Within DFT-r2SCAN, a Zn atom (bonded to 4 O; 3.07 Å from the defect) at an O vacancy holding two H (charge 0; as two H on metals; the missing O was bonded to 2 In and 2 Zn; nearest metals Zn at 2.1 Å, Zn at 2.2 Å, In at 2.2 Å, In at 2.5 Å and Zn at 3.5 Å) in amorphous 1:1:2 indium-gallium-zinc oxide (remark: such values missed their lab check; a learned potential made the glass) is found to have a quadrupole coupling C_Q of ⁶⁷Zn of 26.3 MHz and a field-gradient asymmetry η of 0.72. A Zn atom (bonded to 4 O; 3.58 Å from the defect) at interstitial H (charge -1; as H on metal; nearest metals Zn at 1.7 Å, In at 1.8 Å, In at 2.7 Å, Zn at 3.3 Å and In at 3.4 Å) in amorphous 1:3:6 indium-gallium-zinc oxide was studied in LAK on r²SCAN geometries (remark: such values missed their lab check; a learned potential made the glass; usually not the lowest form at this charge), where its quadrupole coupling C_Q of ⁶⁷Zn equals -26.4 MHz.